* InN7Sc5Y (space group #8): PET-MAD-S 1.6+D3(BJ) (machine-learned potential) VRH shear modulus G 142.3 GPa, aggregate Young's modulus Y (VRH) 340.1 GPa, maximum phonon frequency at Γ (simulation cell) 642.5 1/cm, ΔH_mix relative to Y2Sc5N7 (C2/m) and In2Sc5N7 (C2/m) 0.606 meV per atom, Poisson's ratio (Voigt–Reuss–Hill average) 0.195, aggregate compressional wave velocity VP 8.435 km/s
* GeSi7 (space group #146), carbon-on-germanium substitution (CGe), sublattice concentration 1/4: DFT-PBEsol ΔE_sub 0.9 eV
* AlB2P2Sb (space group P3m1), (11-20) surface, 3.6 Å film: rSCAN ionization energy 5.6 eV
* cubic double perovskite Ba2O6WZn, neutral vacant barium site (VBa), 40-atom supercell, elemental reference states: DFT-PBE (remark: doubtful: it includes the strain energy of another functional's geometry) formation energy 9.2 eV
* SSeZr (space group #156), 2D sheet, 2-layer stack: PBE+D3(BJ) nearest-neighbor distance averaged over all atoms 2.598 Å, thickness excluding van der Waals radii 8.957 Å, average interlayer spacing 5.906 Å
* Ag4AlCu3 (space group #25): DFT-PBEsol mean density of states in a window of roughly ±0.4 eV centred on EF 0.292 states/eV per atom
* WMo3O12 (space group Amm2): rev-vdW-DF2 ΔEf -2.1 eV per atom
* IrNbTa2 (space group #225), (110)-oriented surface, 6.8 Å thick: PET-OMAD-S (machine-learned potential) surface energy γ 2.5 J m⁻²
* L10 AlTi, (110)-oriented surface, 11.9 Å thick: DFT-PBEsol nearest-neighbor distance averaged over all atoms 2.770 Å, separation of the film's two opposite outermost atomic planes 9.834 Å, min. internuclear distance 2.759 Å
* Hf2TiS6 (space group C2/m), sheet, 1 layer: PBE+D3(BJ) electron affinity χ 5.6 eV
* CuTi (space group #123), (110)-oriented surface, 9.3 Å thick: DFT-PBEsol mean density of states in a window of roughly ±0.2 eV centred on EF 1.387 states/eV per atom
* MoW5 (space group #65), (010)-oriented surface, 9.0 Å thick: DFT-PBE nearest-neighbor distance averaged over all atoms 2.690 Å, separation of the film's two opposite outermost atomic planes 6.621 Å, min. internuclear distance 2.675 Å